DFT results

r2SCAN molecular dynamics run on reconstructed β-Ga₂O₃(010) surface, free of adsorbates, recoil ejection of Ga from the surface, θ = 25° from the outward normal, φ random over open azimuths, Ga with 4 Ga-O surface bonds sitting 0.29 Å beneath the highest atom, ER = 15.52 eV, 1.37 nm² cell, T = 0 K, one trajectory finished: instantaneous Ek of Ga in the surface-normal direction at 82.35 fs = 3.69 eV, instantaneous Ek of Ga in the surface-normal direction at 99.75 fs = 3.06 eV, instantaneous Ek of Ga in the surface-normal direction at 118.31 fs = 2.60 eV, instantaneous Ek of Ga in the surface-normal direction at 137.75 fs = 2.37 eV